With ωB97M-V//r²SCAN+rVV10, we obtain for SiHMe3 adsorbed on amorphous Si3N4 with 4.3 NH2 and 4.3 NH per nm² (coverage 0.86 per nm², reacted: split into SiC3H9 (on N) and H (on Si), 1 Si-H bond opened) (remark: not checked against measurements; one small patch, and a learned potential made the glass; the surface is metastable, as it has a lower form; other products may be lower) an energy of reactive adsorption from the gas phase, negative for exothermic adsorption of -0.74 eV.
With rev-vdW-DF2//r²SCAN+rVV10, we obtain for BH3 adsorbed on the amorphous SiO2 surface carrying 4.1 OH per square nanometre (coverage 0.69 per nm², reacted: split into BH2 (on O) and H (on Si), 1 B-H bond opened) (remark: the same calculation in r2SCAN+rVV10 missed its lab check; one small patch, and a learned potential made the glass; counts from the monomer, though the vapour can be largely dimers; the surface is metastable, as it has a lower form; other products may be lower) an energy of reactive adsorption from the gas phase, negative for exothermic adsorption of -1.40 eV.